* SrGaF5 [C2/c], holes: r2SCAN + SOC (remark: The holes are so heavy that they may hop rather than move in bands, which the calculation assumes) maximum PF/τ at 300 K 8.2 ×10¹⁰ W/(m K² s), maximum PF/τ at 600 K 8.9 ×10¹⁰ W/(m K² s), maximum PF/τ at 900 K 8.7 ×10¹⁰ W/(m K² s)
* monoclinic YbO2H: r2SCAN magnetization M 0.00 μ_B/atom
* BN [P-6m2], holes: r2SCAN + SOC Seebeck coefficient (1e+18 cm⁻³ doping, 600 K) 778 μV K⁻¹, Seebeck coefficient (1e+19 cm⁻³ doping, 600 K) 579 μV K⁻¹, Seebeck coefficient (1e+20 cm⁻³ doping, 600 K) 381 μV K⁻¹, Seebeck coefficient (1e+21 cm⁻³ doping, 600 K) 182 μV K⁻¹
* CuSm2RbS4 [Cmcm]: r2SCAN mean LO phonon frequency ωLO 32 meV